DFT results

r2SCAN+D3(BJ) gives a sheet of beta-As2Te3 in R-3m (3 layers) an ionization potential of 4.8 eV.
PBEsol+D3(BJ) predicts that a neutral P-on-Ga antisite (site 3 of 4) in Ga4InBP6 in #156 (48-atom cell) has a theoretical energy of the lowest unoccupied state relative to the highest occupied state of 0.000 eV.
DFT (PBEsol) predicts that a (11-20)-oriented slab of In4P3Sb (about 11 Å thick ({110} on the underlying cubic axes)) has an ionization potential of 4.9 eV.
DFT (PBEsol) gives Ga4V2Sc (1 0 1) in #139 (12.0 Å film) a surface energy per unit area of 1.8 J/m².
r2SCAN+SOC predicts that RuTiSi in #62 has a D(E) averaged from about 0.4 eV below to about 0.4 eV above E_F of 0.446 states/eV per atom.
HSE06 hybrid DFT gives Mn2YB2 in #139 a theoretical E_g of 0.0 eV.
PBEsol+DMFT gives the (100) surface of PtNi2Ga in I-4m2 (3.7 Å film) a largest long-lived d-shell local moment in the paramagnetic state of 0.525 Bohr magnetons, a maximum equal-time d-shell moment of 1.036 Bohr magnetons and a mass enhancement factor of 2.499.
PET-MAD-S 1.6 (machine-learned potential) predicts that a neutral C-on-Ge antisite (site 3 of 3) in Si6CGe5 in #1 (36-atom cell, from the pure elements) has an E_form of 1.3 eV.